Compound; Functional; Remark; Activation energy relative to the separately adsorbed reactants [eV]
cyclo[C(CHC)CHCCHCHCH]_ad + O_ad → cyclo[C(CHC)CCCHCHCH]_ad + OH_ad on the (0001) surface of Ru; optB88-vdW//rev-vdW-DF2; "the same calculation in rev-vdW-DF2 missed its lab check; a much lower path may exist"; 2.07
reaction of adsorbed MoO2Cl2 with adsorbed Si(CH3)3 to form adsorbed MoO2Cl and SiCl(CH3)3 on Mo(110); RPBE//rev-vdW-DF2; -; 1.80